## Ti2Nb4Ni5Ru in I4mm
r2SCAN results
formation enthalpy: -0.24 eV per atom

## NaHg2GaTe4 in I-42m
MACE-MPA-0 (machine-learned potential) results
formation enthalpy: -0.39 eV per atom

## Sc4SnC2Sb in P-6m2
LDA results
formation enthalpy: -0.81 eV per atom

## ZrMoSe3Te in P3m1
HSE06 results
remark: doubtful: it includes the strain energy of another functional's geometry
formation enthalpy: -0.82 eV per atom

## half-Heusler TiPtSn in F-43m
RPA@r2SCAN results
formation enthalpy: -0.88 eV per atom

## ScAgSe2 in R3m
r2SCAN results
formation enthalpy: -1.28 eV per atom

## K2InGaS4 in I-4
PBEsol results
formation enthalpy: -0.98 eV per atom

## NiPbO3 in R3c
HSE06 results
remark: doubtful: the cells may be in different spin or electronic states, so their differences needn't come from the stated change
formation enthalpy: -0.64 eV per atom